DFT results

Q: What does BEEF-vdW on rescaled rev-vdW-DF2 geometries give for Mo_Ti in TiSi2(131) (C54 phase, Si/Ti termination, site depth 2.8 Å) (lattice constants ordered a < b < c) (remark: the same calculation in rev-vdW-DF2 missed its lab check on pure metals)?
A: The substitution energy (Mo taken from solid Mo, Ti returned to solid Ti) is 0.18 eV and the segregation energy (from the like site 4.6 Å deep, negative if this site is favored) is 0.05 eV.

Q: What does rev-vdW-DF2 give for the N-terminated (10-11) surface of epsilon-phase TaN containing one Sc-on-Ta point defect at a depth of 3.7 Å (remark: this method missed its lab check on pure metals)?
A: The substitution energy (Sc taken from solid Sc, Ta returned to solid Ta) is -1.25 eV.

Task: estimate the BEEF-vdW on rescaled rev-vdW-DF2 geometries result for Rh in place of one N atom 4.3 Å below the TiN(100) surface (remark: the same calculation in rev-vdW-DF2 missed its lab check on pure metals).
Answer: substitution energy (Rh taken from solid Rh, N returned to gaseous NH3 minus 3/2 H2) 5.88 eV

Task: estimate the RPBE on rescaled rev-vdW-DF2 geometries result for Sc in place of one Co atom 0.1 Å below the Co/Si-terminated CoSi(100) surface (Sc relaxes off the site) (remark: the same calculation in rev-vdW-DF2 missed its lab check on pure metals; the clean slab may be magnetic).
Answer: substitution energy (Sc taken from solid Sc, Co returned to ferromagnetic solid Co) -0.25 eV

Task: estimate the DFT (r2SCAN) result for La_Ti in a-Ti38B25N37 (site-averaged) (remark: not checked against measurements; a learned potential made the glass).
Answer: substitution energy (against bulk La and bulk Ti) 2.27 eV

Q: What does r2SCAN+rVV10 on rescaled rev-vdW-DF2 geometries give for Ti in place of one Si atom in the top plane of the Si/Ti-terminated TiSi(210) surface (axes b < c < a) (remark: the same calculation in rev-vdW-DF2 missed its lab check on pure metals)?
A: The substitution energy (Ti taken from solid Ti, Si returned to solid Si) is 2.80 eV and the segregation energy (from the like site 5.0 Å deep, negative if this site is favored) is -0.06 eV.

Task: estimate the DFT (r2SCAN) result for Ge_Ta in a-TaB2 (site-averaged) (remark: not checked against measurements; a learned potential made the glass).
Answer: substitution energy (against bulk Ge and bulk Ta) 3.94 eV

Q: What does rev-vdW-DF2 give for Zn_Al in RuAl(110) (Al/Ru-terminated, site depth 2.1 Å) (remark: this method missed its lab check on pure metals)?
A: The substitution energy (Zn taken from solid Zn, Al returned to solid Al) is 1.63 eV and the segregation energy (from the like site 4.2 Å deep, negative if this site is favored) is 0.00 eV.

Q: What does RPBE on rescaled rev-vdW-DF2 geometries give for substitutional H on one Si site 2.7 Å below the Si-terminated IrSi(011) surface (c > a > b cell setting) (remark: the same calculation in rev-vdW-DF2 missed its lab check on pure metals)?
A: The substitution energy (H taken from gaseous ½ H2, Si returned to solid Si) is 2.86 eV.

Task: estimate the BEEF-vdW on rescaled rev-vdW-DF2 geometries result for a single Mg-for-Mo substitution 0.1 Å deep in the Mo/Si-terminated (110) slab of tetragonal MoSi2 (remark: the same calculation in rev-vdW-DF2 missed its lab check on pure metals).
Answer: substitution energy (Mg taken from solid Mg, Mo returned to solid Mo) 0.77 eV and segregation energy (from the like site 4.6 Å deep, negative if this site is favored) -2.51 eV

Q: What does BEEF-vdW on rescaled rev-vdW-DF2 geometries give for Rh in place of one Ir atom 2.2 Å below the stepped Ir(211) surface (remark: the same calculation in rev-vdW-DF2 missed its lab check on pure metals)?
A: The substitution energy (Rh taken from solid Rh, Ir returned to solid Ir) is -0.11 eV and the segregation energy (from the like site 4.6 Å deep, negative if this site is favored) is -0.06 eV.

Q: What does RPBE on r2SCAN geometries give for K on W's site in amorphous W64B20N16 (mean over sites) (remark: not checked against measurements; a learned potential made the glass)?
A: The substitution energy (against bulk K and bulk W) is 5.07 eV.

Task: estimate the DFT (r2SCAN) result for Na_W in a-Ru46W28N26 (site-averaged) (remark: not checked against measurements; a learned potential made the glass; only 2 sites gave a value).
Answer: substitution energy (against bulk Na and bulk W) 1.51 eV

Task: estimate the PBEsol on r2SCAN geometries result for Bi_Pd in a-Pd80Si20 (site-averaged) (remark: not checked against measurements; a learned potential made the glass).
Answer: substitution energy (against bulk Bi and bulk Pd) 0.84 eV

Task: estimate the RPBE on r2SCAN geometries result for Pt_Nb in a-Ni60Nb40 (site-averaged) (remark: not checked against measurements; a learned potential made the glass; only 2 sites gave a value).
Answer: substitution energy (against bulk Pt and bulk Nb) -0.73 eV

Q: What does DFT (r2SCAN) give for P_Ta in a-Cu50Ta50 (site-averaged) (remark: not checked against measurements; a learned potential made the glass; only 2 sites gave a value)?
A: The substitution energy (against bulk P and bulk Ta) is -1.02 eV.